Computed values

HISS run on V_O + 2 H near the a-Al2O3/a-SiO2 interface, 2.1 Å from interface 1 on the amorphous Al2O3 side (remark: one site in one model; the passivant doesn't stay bonded at the defect; an unsure charge correction; the same calculation in HSE06 missed its lab check) finished: (+4/+2) charge transition level above the VBM of amorphous Al2O3 = 2.78 eV